First-principles data

## Mo(110) with no preadsorbed species, band of the bend of CH bonded to two C and two Mo (mixed with the C-C stretch of CH bonded to two C and Mo; the highest in wavenumber of 7 such; one mode per cell) at the reacting site before the step C5H5* + H* → CpH (earlier: CpH dissociates at a bond to H), 1.1 nm² supercell
PBEsol results
remark: such values missed their lab check in r2SCAN+rVV10
band position (harmonic approximation): 1306 cm⁻¹

## Nb in place of one Si atom in the top plane of the Si/Ti-terminated C54-TiSi2(131) surface, axes a < b < c
RPBE on rescaled rev-vdW-DF2 geometries results
remark: the same calculation in rev-vdW-DF2 missed its lab check on pure metals
Nb-for-Si substitution energy vs. solid niobium and silicon: 1.36 eV
segregation energy relative to the equivalent site 4.6 Å below the surface (negative if this site is favored): -0.06 eV

## Zn7MgSe8 (space group F-43m), Ca substitutional on Zn, ordered alloy, Wyckoff position 4b coordinated by 4 Se atoms at 2.47 Å on average, in the growth limit that minimizes the defect formation energy, with Ca and Zn chemical potentials of -4.59 and -1.67 eV referenced to the pure elements
r2SCAN with HSE06 band edges results
remark: not checked against measurements
defect formation energy at the valence band maximum (q = +2): 1.66 eV
defect formation energy at the valence band maximum (q = 0): 1.15 eV
formation energy with the Fermi level at midgap: 1.15 eV

## adsorbate layer of CH on Ni2Al3(10-11) with Al termination, 1.21 nm² surface supercell
rev-vdW-DF2 results
remark: not checked against measurements
average formation energy per adsorbate at a coverage of 0.8 nm⁻², relative to gas-phase CH4 and H2: 0.09 eV
average formation energy per adsorbate at a coverage of 4.1 nm⁻², relative to gas-phase CH4 and H2: 0.22 eV
average formation energy per adsorbate at a coverage of 5.0 nm⁻², relative to gas-phase CH4 and H2: 0.44 eV
average formation energy per adsorbate at a coverage of 5.8 nm⁻², relative to gas-phase CH4 and H2: 0.58 eV
average formation energy per adsorbate at a coverage of 8.3 nm⁻², relative to gas-phase CH4 and H2: 0.89 eV

## NbB2 (space group P6/mmm), Sn migration by the vacancy mechanism, on Nb's site, paired with a vacancy of Nb
RPBE on r2SCAN geometries results
remark: the same calculation in r2SCAN missed its lab check
diffusion activation energy at constant vacancy concentration: 4.40 eV

## HfZrO4 (hafnium zirconate) (space group Pc), W substitutional on Hf adjacent to an Al substitutional on Zr, polar orthorhombic phase, Hf and Zr in alternate (001) planes, charge -2, spin 3/2, about C1 symmetry, nucleus: O with 1 Hf at 2.10 Å, 1 W at 2.10 Å and 1 Zr at 2.11 Å, 2.1 Å from the atom with the most spin
PBEsol on HSE06 geometries results
isotropic part of the ¹⁷O hyperfine tensor: 1.99 MHz
axial component of the ¹⁷O hyperfine tensor, (A∥ − A_iso)/2: 1.30 MHz
local spin population from Voronoi analysis: 0.092 electrons

## H-covered AlN(000-1), reaction NH2(g) + H* → NH3(g) (abstraction by a radical) at a surface N atom, H on three top atoms in four, 1.00 nm² cell
RPBE//r2SCAN+rVV10 results
remark: r2SCAN+rVV10 missed its lab check on barriers; the barrier may be largely the molecule's release from another site
E(TS) − E(adsorbed reactants): 0.33 eV
transition-state energy relative to the separated reactants: 0.15 eV
reverse activation energy relative to the adsorbed products: 0.49 eV

## interstitial H near the interface of monoclinic ZrO2(001) on amorphous SiO2, 1.5 Å into the amorphous SiO2 from interface 1, bonded to 1 O at charge +1, bonded to 1 Si at charge -1, Fermi level at the VBM of monoclinic ZrO2, against H2 molecules
HISS results
remark: one site in one model; the H stays a proton, with its electrons on the stack's own atoms; not checked against measurements
ΔHf (q = 0): 1.33 eV

## surface reaction ZrF4* + AlI2* → AlFI2* + ZrF3* on Al-terminated D0_23-ZrAl3(110)
RPBE//rev-vdW-DF2 results
remark: this method puts whole depositions too far uphill
ΔEr (each adsorbed species calculated separately): 0.37 eV

## gaseous Fe(OAc)3⁻, quintet, anion of: tris(acetato)iron
ωB97X-D3(BJ) results
Hirshfeld atomic charge of Fe: 0.41 e
least positive Hirshfeld charge on one acetato ligand: -0.48 e
most positive Hirshfeld charge on one acetato ligand: -0.47 e
unpaired spin population on iron from Hirshfeld analysis: 3.69
Hirshfeld spin population on each acetato ligand: 0.10

## CuAu-ordered AlGaAs2 (space group P-4m2), Ce substitutional on Al, atomically ordered alloy, each species in equilibrium with its pure elemental phase
r2SCAN with HSE06 band edges results
remark: not checked against measurements
formation energy with the Fermi level at midgap: 0.53 eV
equilibrium charge state for a mid-gap Fermi level: 0.00 e

## monoclinic hafnium(IV) oxide (space group P21/c), Os substitutional on Hf, in the q = -2 charge state
r2SCAN results
net Bader charge of one oxygen atom located 4.3 Å from the centre of the defect: -1.36 e

## sapphire (aluminum(III) oxide), Re substitutional on Al, charge +2, spin 1, about C1 symmetry, nucleus: O with 3 Al at 1.88 to 2.05 Å and 1 Re at 1.95 Å, 1.95 Å from the atom with the most spin
PBEsol on HSE06 geometries results
isotropic part of the ¹⁷O hyperfine tensor: -0.68 MHz
axial component of the ¹⁷O hyperfine tensor, (A∥ − A_iso)/2: 5.07 MHz
nuclear quadrupole coupling constant of ¹⁷O: -2.62 MHz
local spin population from Voronoi analysis: 0.140 electrons

## zinc blende AlN with B on 4.17% of the cation sites and La on 4.17% of the cation sites, stress-free, one quasi-random Al44B2La2N48 cell
LDA results
remark: not checked against measurements
lattice constant a: 4.359 Å

## initially bare ZrN(100), after replacing 9.5 N per nm² by O, removal of one surface atom as Zr(g), 0.84 nm² cell
r2SCAN+rVV10 results
remark: not checked against measurements; an upper bound
removal energy at the easiest site found, with any ligands taken from the surface: 6.72 eV

## bare W(110), surface W atom (bonded to 10 W, and to Cl and Zr of the adsorbate; 0.1 Å above the adsorbate-free surface's top heavy atom; one of 4 alike) beside intact adsorbed ZrCl4, coverage 0.88 per nm²
r2SCAN+rVV10 results
remark: partly dissociated, with a bond stretched by over 18%
W-W bond length (min): 2.73 Å
longest W-W bond distance: 3.26 Å
length of the W-Cl bond to the adsorbed species: 2.55 Å
length of the W-Zr bond to the adsorbed species: 2.87 Å

## indium gallium oxide (amorphous, 3 In per 1 Ga), O atom (bonded to 4 In; 2.82 Å from the defect) at an O vacancy (charge 0; the missing O was bonded to 2 In and 1 Ga; nearest metals In at 1.6 Å, Ga at 1.6 Å, In at 2.3 Å, In at 3.2 Å and Ga at 3.5 Å)
HSE06 on r2SCAN geometries results
remark: such values missed their lab check; a learned potential made the glass
¹⁷O NMR quadrupolar coupling parameter C_Q: -1.35 MHz

## O interstitial near the o-Hf0.5Zr0.5O2(100)/a-SiO2 interface, 1.6 Å into the orthorhombic Hf0.5Zr0.5O2 from interface 2, bonded to 2 Hf + 1 O + 1 Zr at charge +2, bonded to 1 Hf + 2 Zr at charge -2
HSE06 results
remark: one site in one model; a metastable level; includes a wider rearrangement of the stack; the defect moves or rebonds away from this site; this method missed its lab check; includes rebonding
total mass-weighted displacement, 0/-1: 24.8 amu^½ Å

## Ta2C (ditantalum carbide) (space group P-3m1), Zr substitutional on Ta
RPBE on r2SCAN geometries results
remark: not checked against measurements
solution energy of Zr relative to bulk Zr and bulk Ta: 0.21 eV

## Si4O5N2/Si(001), Si dangling bond (backed by three Si, a centre of the Pb family) near the interface, 0.9 Å into the Si from interface 1, total charge +1, reaction: Si-H → bare Si + H on a nearby anion
HISS results
remark: one path at one site in one model; the same calculation in HSE06 missed its lab check
relative energy of the final state, referenced to the neutral passivated site and a Si VBM hole: 1.11 eV

## Si2CN4 (silicon carbodiimide nitride) (space group Aea2), Pt substitutional on C
r2SCAN with HSE06 band edges + a polaron self-interaction correction results
remark: spin-orbit coupling matters here, and is left out; less sure for a partly filled d or f shell; the host's gap may be too narrow
ε(+/0) − Ev: 0.68 eV
Ec − ε(+/0): 5.10 eV

## gas-phase reaction CoCp(CO)2 + C6H5OH → Co(OC6H5)(CO)2 + CpH, second reactant: a molecular model of a phenolic hydroxyl; surface modeled: an oxidised carbon mask, or a resist
ωB97X-D3(BJ) results
remark: a ground state's spin is unsure
entropy of reaction at 298 K and 1 bar: 38.7 J/(mol K)

## wurtzite gallium mononitride (space group P63mc), Mn substitutional on Ga adjacent to a F substitutional on N, charge +2, spin 2, about Cs symmetry, nucleus: Mn with 3 N at 1.90 to 1.92 Å and 1 F at 2.29 Å, part of the defect and with the most spin
HSE06 results
remark: not checked against measurements
CQ(⁵⁵Mn): -82.3 MHz
asymmetry parameter η: 0.68

## HCOO/Rh(211) precovered with hfac at a density of 1.7 nm⁻², 1.78 nm² cell, hfac: hexafluoroacetylacetonate
RPBE//rev-vdW-DF2 results
remark: the same calculation in rev-vdW-DF2 missed its lab check on clean surfaces; the layer has a lower arrangement that the search missed; the search may have missed a lower arrangement of the layer; the clean surface's cell may differ in width
adsorption energy relative to that on the clean surface (positive = destabilized): 0.03 eV

## Si(OH)3-Ge(SiH3)3 + CH3C(O)OOH reaction in water (Si-Ge bond oxidation, cluster model of SiGe), 3 more waters included explicitly, 1 mol dm⁻³ etchant, oxidation proceeds stepwise
LC-ωPBE-D3(BJ)/SMD//B3LYP-D4 results
remark: this method missed its lab check
ΔGRC relative to isolated reactants (T = 25 °C): 14.5 kJ/mol
activation free energy ΔG‡ from the isolated reactants to TS1 at 25 °C (H transfer with formation of the Si-O bond): 75.1 kJ/mol
relative Gibbs energy of the intermediate adduct (25 °C, separated reactants taken as zero): 69.1 kJ/mol
relative Gibbs energy of TS2 at 25 °C (forming Ge–O, breaking Si–Ge and O–O, separated reactants = 0): 89.4 kJ/mol
ΔG of the product complex vs. separated reactants (25 °C): -434.0 kJ/mol

## hydroxylated monoclinic ZrO2(-111), with 4.5 bridging OH per nm², surface O atom (bonded to 3 Zr, and to Ta of the adsorbate; 0.9 Å below the adsorbate-free surface's top heavy atom) beside the adsorbed product of the step O-H* + Ta(NtBu)(NEt2)3 → O-Ta(NtBu)(NEt2)2* + HNEt2, coverage 0.75 per nm²
r2SCAN+rVV10 results
remark: the product may have lower forms
min. O-Zr bond distance: 2.17 Å
longest O-Zr bond distance: 2.36 Å
length of the O-Ta bond to the adsorbed species: 2.14 Å

## ZrSi2 (zirconium disilicide) (space group Cmcm), unsupported 0.55-nm-thick nanosheet with (001) faces, made, 3-layer slab at 300 K, current in the [100] direction
PBEsol + non-self-consistent spin-orbit coupling on rescaled r2SCAN geometries results
remark: not checked against measurements
width-normalised Sharvin conductance GSh/W: 5.21 G₀/nm
area-specific ballistic conductance G_bal/A: 0.741 ×10¹⁵ S/m²
ballistic conductance per area normalized to the bulk value: 2.18
conductivity ratio σ/σ_bulk assuming equal, constant relaxation times: 1.89

## tetragonal lead(II) titanate (space group P4mm), Mo substitutional on Pb, each chemical potential set to the energy per atom of the pure element
HSE06 results
remark: a hybrid suits this metal reservoir poorly; not checked against measurements
defect formation energy at the valence band maximum (q = +4): -5.31 eV
defect formation energy at the valence band maximum (q = +3): -4.44 eV
defect formation energy at the valence band maximum (q = +2): -2.92 eV
defect formation energy at the valence band maximum (q = +1): -0.79 eV

## (101)-oriented alpha-cristobalite SiO2 with 4.9 Q3 Si-OH surface sites per nm², band of the Si-O stretch of O bonded to Hf and Si (one mode per cell) at the reacting site after the step Hf-O-H* + InMe3 → Hf-O-InMe2* + CH4 (earlier: HfCl4 binds at O-H and loses Cl as HCl, then H2O replaces the grafted group's Cl with OH, releasing HCl (three times)), 1.6 nm² supercell
r2SCAN+rVV10 results
remark: such values missed their lab check in r2SCAN+rVV10; the product may have lower forms
band position (harmonic approximation): 1042 cm⁻¹
harmonic band position after H → D exchange: 1037 cm⁻¹

## Cl⁺ fragment ion production via e⁻ + WOCl4(OH2) → WOCl3(OH2) + Cl⁺ + 2e⁻ in the gas phase
CCSD(T)//ωB97X-D3(BJ) results
remark: not checked against measurements; some of this molecule's thresholds have a large triples correction
thermochemical threshold at 0 K: 15.46 eV

## polar o-HfO2 co-doped on the cation sublattice with La (6.25%) and Ta (6.25%), uniform switching with polar-spacer interchange, (001) film, ε_biax = +2%, one quasirandom Hf28La2Ta2O64 cell
PBEsol results
remark: not checked against measurements
ΔEsw (switching barrier): 10.4 meV per formula unit
energy of the switched state referenced to the as-built state, dopants staying on the same sites: -3.9 meV per formula unit
Ps = ΔP/2 along the c axis: 44.1 μC/cm2

## indium gallium oxide (amorphous, 1 In per 1 Ga), In atom (bonded to 6 O at 2.10 to 2.24 Å), undefected host, quenched structure no. 8
LAK on r2SCAN geometries results
remark: such values missed their lab check, which had only other elements; a learned potential made the glass
quadrupole coupling constant C_Q of ¹¹⁵In: -102 MHz